H-passivated Si(001)-(2×1) with +1.5% biaxial in-plane strain, reaction Ge (second layer) + Si (top layer) → Ge (top layer) + Si (second layer) (direct exchange between the top two layers; the two bonded atoms swap places directly, with no adatom or vacancy to help), 2.44 nm² cell by HSE06-D3(BJ)//r2SCAN+rVV10 (remark: not checked against measurements; a bare dimer is flat rather than buckled in some state; on this stretched face a flat dimer may be lower) -> reaction barrier 3.78 eV, Ea,rev 3.67 eV
Ga_Si in IrSi(011) (Si-terminated, top-plane site), axes b < a < c by r2SCAN+rVV10 on rescaled rev-vdW-DF2 geometries (remark: the same calculation in rev-vdW-DF2 missed its lab check on pure metals) -> formation energy of substitutional Ga at the Si site relative to GaH3(g) − 3/2 H2(g) and Si(s) -1.27 eV, seg. energy (ref. like site at depth 4.5 Å, negative favors this site) -0.67 eV
gas-phase dissociative ionization e⁻ + MeN=CH2 → CH2NCH2 + H⁺ + 2 e⁻, parent molecule: N-methylmethanimine by PBE0-D3(BJ)//ωB97X-D3(BJ) -> thermochemical threshold at 0 K 17.17 eV
hexagonal rhenium [P6_3/mmc, #194], one hydrogen atom captured by a single vacancy, H next to 3 Re by RPBE on rescaled r2SCAN geometries -> interstitial H–vacancy binding energy without zero-point correction (positive = attractive) 0.42 eV, Eb(H–vacancy) for interstitial H (positive = bound, incl. r²SCAN ZPE) 0.38 eV
tetragonal SrPd2Si2 [I4/mmm, #139], r2SCAN structure by r2SCAN + SOC -> average Fermi velocity 6.49 ×10⁵ m/s
reaction Si(OH)3-OGa(OH)2(H2O) + OH⁻ (aqueous Si–O cleavage, Ga silicate cluster model), 3 further explicit waters, etchant at 1 mol/L, associative path by B3LYP-D4/C-PCM (remark: this method missed its lab check; the metal has fewer neighbors than in many solids, so may react far more easily than its film; the metal may hold too few waters; forms with a further bridge, which can be much lower, were left out) -> Gibbs free energy increase at 25 °C between the two points that define the ωB97M-V barrier 113.9 kJ/mol
aluminum-doped ZrO2 in the polar Pca2_1 phase, Al on 6.25% of cation sites with compensating V_O on 1.56% of O sites, (001) film at -1% biaxial strain, one quasi-random Zr30Al2O63 cell, uniform polarization reversal through the tetragonal structure by HSE06 on r2SCAN+rVV10 geometries (remark: not checked against measurements) -> ferroelectric switching energy barrier 41.7 meV per formula unit
In-Ga-Zn oxide (amorphous, 3:1:1 metal atomic ratio), O atom (bonded to 3 In and 1 Ga; 3.58 Å from the defect) at an O vacancy (charge 0; the missing O was bonded to 3 In; nearest metals In at 1.9 Å, In at 1.9 Å, In at 2.0 Å, Ga at 3.5 Å and In at 3.8 Å) by r²SCAN (remark: not checked against measurements; a learned potential made the glass; with the core hole its sign may differ) -> ΔEB(O 1s, initial state) with respect to the pristine-film O average 0.27 eV, initial-state contribution to the O 1s binding energy shift, referenced to the same atom with no defect present -0.04 eV